PdRh2Se4 (space group C2/m) was studied in DFT-r2SCAN, where its minimum Rh–Se interatomic distance equals 2.45 Å and its minimum Pd–Se interatomic distance equals 2.61 Å. NaCuZr2Se5 (space group Cmcm) was studied in DFT-r2SCAN, where its electron mass parallel to the a-axis equals 0.28 m0, its electron mass parallel to the c-axis equals 3.7 m0 and its conduction-band effective mass along b equals 13 m0. Sr₄RhAg (space group C2/c) was studied in DFT-r2SCAN, where its electric field gradient (EFG) Vzz at rhodium nuclei equals -6.17 ×10²¹ V/m², its Rh-site field-gradient asymmetry parameter equals 0.43, its electric field gradient (EFG) Vzz at silver nuclei equals 4.55 ×10²¹ V/m² and its Ag-site field-gradient asymmetry parameter equals 0.18. Within r2SCAN+rVV10 shifted to the HSE06 gap, KCaTaS₄ (space group P2₁/m) is found to have an E_onset (direct absorption, α = 1/μm) of 3.66 eV, a computed E_onset − Eg of 0.34 eV, an E_onset (direct absorption, α = 10/μm) of 3.79 eV, an α_dir(589 nm) of 0.00 per μm and an ideal solar cell efficiency η (thickness L = 0.5 μm, direct absorption) of 0.9 %. LaCdB5O10 (space group P21/c) was studied in DFT-r2SCAN, where its shear modulus of elasticity equals 63.8 GPa, its modulus of elasticity in tension equals 168 GPa, its Poisson's ratio (μ) equals 0.31, its volumetric mass density equals 4.62 g/cm3, its hydrostatic bulk modulus equals 145 GPa and its universal anisotropy index (5G_V/GR + KV/KR − 6) equals 0.94. Within r2SCAN+rVV10, HfNbSe₄ (space group P2/m) is found to have an orbital-resolved DOS at EF for Hf 5d (eV⁻¹ per Hf atom) of 0.34, an orbital-resolved DOS at EF for Nb 4d (eV⁻¹ per Nb atom) of 1.29 and an orbital-resolved DOS at EF for Se 4p (eV⁻¹ per Se atom) of 0.15. La2H2I3Cl (space group P3m1) was studied in r2SCAN+SOC, where its r2SCAN band gap with spin-orbit coupling equals 3.31 eV. Cs2KNpO4 (space group P2/m) was studied in DFT-r2SCAN, where its effective density of states in the valence band at 300 K equals 6.1e+20 cm⁻³, its splitting between the top valence band and the next same-spin band equals 0.49 eV and its absolute energy difference between the majority- and minority-spin VBMs equals 1.65 eV.